Calculated properties

Y₄Sb₂AsSe (P2/m, No. 10); r2SCAN+rVV10; mean imaginary part of the interband dielectric function from 800 to 2500 nm: 2.4